Simulation summary

At the SOGGA11-X level, CsNa2YCl6 [R3] shows a calculated band gap of 8.18 eV.